Computed values

1. LiNpTiS4 (Imma): r²SCAN Li-site V_zz 0.03 ×10²¹ V/m², Ti-site V_zz 1.91 ×10²¹ V/m², asymmetry parameter η of the Ti EFG tensor 0.39, absolute value of the nuclear quadrupole coupling constant of titanium 11.4 MHz, position of the highest-frequency peak in the titanium NQR spectrum 2.40 MHz